Computed values

## defect chalcopyrite Ga2CdS4
an optimally tuned hybrid (PBE-based) results
tuned short-range exact-exchange mixing parameter: 29.2 %
second central moment of the Wannier function used in the tuning procedure: 2.51 Å²

## CdBeTe2 in I-42d
r²SCAN results
formation energy from the elements: -0.49 eV atom⁻¹

## ZrHfGe4 in Amm2
r²SCAN results
magnetic moment: 0.00 Bohr magnetons per atom

## YSbTe in P4/nmm
r2SCAN+rVV10 results
crystallographic density D_x: 6.70 g/cm^3
energy relative to the most stable decomposition products: -68 meV/atom
cohesive energy of the solid: 4.53 eV atom⁻¹
electronic DOS g(E_F): 0.17 per eV per atom

## Cd4BeTe5 in I-4
AMSET without the carriers' screening of phonons (r2SCAN's bands fitted to HSE06's, with spin-orbit coupling) results
AMSET-calculated hole mobility μ_h at 600 K: 27 cm²/Vs
peak thermoelectric power factor (PF) for holes calculated with AMSET at 600 K: 12.3 μW/(cm K²)
p-type Seebeck coefficient S (10¹⁹ cm⁻³, 600 K, AMSET): 373 uV/K
p-type zT_max at 600 K for an assumed κ_lat: 0.51
second-best-axis μ_p at 600 K computed with AMSET: 27 cm²/Vs
Fröhlich scattering rate for holes in the pristine material at 600 K: 111.6 per ps

## Ir2MnGa in Fm-3m
r²SCAN results
crystallographic density D_x: 15.25 g/cm^3
energy relative to the most stable decomposition products: -20 meV/atom
cohesive energy of the solid: 5.56 eV atom⁻¹
electronic DOS g(E_F): 0.28 per eV per atom

## Ca3N in P-3m1
GGA-PBEsol results
crystallographic density D_x: 2.07 g/cm^3
energy relative to the most stable decomposition products: 31 meV/atom
electronic DOS g(E_F): 0.48 per eV per atom

## In4CuAg3Te8 in P-4
Boltzmann equation in r2SCAN+rVV10 results
proportion of κ_L due to wave-like phonon tunnelling at 300 K (Boltzmann equation, r2SCAN): 7.42 %
lattice thermal conductivity anisotropy ratio κ_max/κ_min at 300 K (BTE, r2SCAN): 1.18
300 K lattice thermal conductivity (LTC) in the lowest-κ direction from r2SCAN Boltzmann transport calculations: 1.49 W/(m·K)
average phonon linewidth-to-frequency ratio at 300 K from the Boltzmann transport equation with r2SCAN: 3.65 %
directionally averaged lattice thermal conductivity κ_L at 300 K from the r2SCAN phonon BTE: 1.66 W/(m·K)

## Hf5K4O12 in P-3m1
G0W0 with spin-orbit coupling results
theoretical band gap: 5.39 eV

## Li2CdGeTe4 in I-42m
r2SCAN+rVV10 results
bulk modulus B_0: 31 GPa

## spinel Rh2CoO4, gap: HSE06
Meep, on r2SCAN with the gap of HSE06 results
two-pitch best-focus delta of the mask: 15.4 nm
dense-line contrast of the mask: 100 %

## cubic V2HfO7 in Pa-3
r2SCAN+U results
magnetic moment: 0.00 Bohr magnetons per atom

## V6SiC3 in P2_1/m, wavelength: 633, thickness: 10
PBEsol, from the optical spectrum results
ħω_p (Drude): 2.63 eV

## SnTi2O6(010) surface in Pnnm
r²SCAN results
surface formation energy: 1.14 J/m^2

## Ho3Y in P63/mmc
GGA-PBEsol results
crystallographic density D_x: 8.05 g/cm^3
energy relative to the most stable decomposition products: 10 meV/atom
electronic DOS g(E_F): 1.81 per eV per atom

## CaGeN2 in I-42d
HSE06+D3 results
average volume per atom: 12.7 Å3/atom

## SrO2H2 in Pnma
HSE06+D3 results
average volume per atom: 11.2 Å3/atom

## Mg2CaP2 in P-3m1
an optimally tuned hybrid results
theoretical band gap: 2.37 eV

## Mn2Ga5 in P4/mbm
r2SCAN+DMFT at 600 K with a fixed double counting results
T_vis of a 10 nm metal film from DMFT: 15 %
band gap in the paramagnetic state (DMFT optics): 0.0 eV
DMFT optical conductivity integrated up to 0.5 eV, normalized to the band-structure value: 74 %
DMFT absorption coefficient at 5000 nm: 24.0 per μm
DMFT reflectance at 5000 nm: 81 %
α_sol (flat surface, DMFT): 39.6 %

## Fe2USi2 in I4/mmm
r²SCAN results
average volume per atom: 15.6 Å3/atom

## K2GeSi6O15 in Cc
r²SCAN results
crystallographic density D_x: 2.91 g/cm^3
energy relative to the most stable decomposition products: -3 meV/atom
cohesive energy of the solid: 5.97 eV atom⁻¹

## tetragonal CoLa2O4 in I4/mmm
r²SCAN results
theoretical band gap: 0.63 eV

## Zn4MgTe5 in P3m1
r²SCAN results
magnetic moment: 0.00 Bohr magnetons per atom

## alpha-GeTe in R3m, gap: own, wavelength: 248, period: 100, width: 30, height: 150
Meep, on r2SCAN+D4 results
wire-grid extinction ratio (ER) at λ = 248 nm: 18.7 dB
wire-grid transmission for the passed polarisation at 248 nm: 46 %

## SbAsTe3 in C2/m
r2SCAN+rVV10 results
formation energy from the elements: -0.07 eV atom⁻¹

## InCuSiTe4 in I-4
r2SCAN+rVV10 results
crystallographic density D_x: 5.51 g/cm^3
energy relative to the most stable decomposition products: 18 meV/atom
cohesive energy of the solid: 3.31 eV atom⁻¹

## Cs2LiLaB2O6 in Pbcm
r²SCAN results
G: 25 GPa
tensile modulus: 66 GPa

## IrInSr3O6 in R-3c
r²SCAN results
average volume per atom: 14.1 Å3/atom

## Cd2CaAs2 in P-3m1
r²SCAN results
G: 33 GPa
tensile modulus: 82 GPa

## SnTiSc in P4/nmm
r²SCAN results
formation energy from the elements: -0.59 eV atom⁻¹

## Ag2Ra4O7 in P2_1/c
r2SCAN+U results
G: 36 GPa
tensile modulus: 93 GPa

## Sc3KSe4 in R-3m, spin-orbit: if heavy
r2SCAN with the coupling to phonons results
r2SCAN electronic specific heat coefficient γ, including any spin-orbit correction: 16.58 mJ/(mol K²)